At the ωB97M-V//ωB97X-D3(BJ) level, the gas-phase dissociation SiH2=NH → SiHNH + H (parent molecule: silanimine) (remark: not checked against measurements) shows a bond dissociation energy at 0 K of 3.41 eV.